Computed values

| Compound | System | Theory | Remark | Result |
|---|---|---|---|---|
| non-crystalline InGaZnO4 | In atom (neighbours O at 2.07, 2.07, 2.08, 2.19 and 2.37 Å; nearest metal In at 3.21 Å), quenched structure 3, no defects | r2SCAN | not checked against measurements; a learned potential made the glass | In 1s binding energy shift in the initial-state approximation, relative to the In mean in the pristine film -0.23 eV |
| α-quartz SiO2 | interstitial Ag (Ag(i)), spin-polarized, total moment 1 μB at charge state 0 and 0 μB at charge state -1, not the lowest-energy structure but a metastable one at charge state 0 | HSE06 | one charge is never the lowest (negative U); such energies were too low in their lab check | vertical emission energy for recombination of a conduction band electron with the defect in charge state 0 2.73 eV; vertical optical transition energy for electron ionization at q = -1 5.00 eV; classical (Franck-Condon) emission energy for radiative hole capture at charge -1 2.82 eV; vertical photoionization energy for hole emission from charge state 0 5.09 eV |